{"compound": "Mg3Sc3Pd2Au", "space_group": "P-62m", "system": "(10-10) surface, 12.4 Å film", "method": "r2SCAN meta-GGA", "DOS within ~0.2 eV of E_F [states/eV per atom]": 0.818}
{"compound": "Cu₂GeSeTe₂", "space_group": "#44", "system": "(100)-oriented surface, 8.5 Å thick layer", "method": "rVV10", "remark": "doubtful", "DOS within ~0.2 eV of E_F [states/eV per atom]": 0.347}